a-InGaZnO₄ obtained at a quenching rate of 3 K ps⁻¹, O atom (bonded to 1 In, 1 Ga and 1 Zn; 3.19 Å from the defect) at interstitial H (charge +1; as a hydroxyl; nearest metals Zn at 2.5 Å, In at 2.6 Å, Ga at 2.9 Å, Zn at 2.9 Å and Zn at 3.1 Å) by DFT-r2SCAN (remark: not checked against measurements; a learned potential made the glass; includes a lasting rearrangement of the glass; without the cell's charged background, about 0.2 eV higher per unit of positive charge; with the core hole its sign may differ) => initial-state O 1s binding-energy shift (relative to its element's mean in the defect-free film) 0.00 eV, initial-state O 1s binding-energy shift (relative to the same atom without the defect) 0.04 eV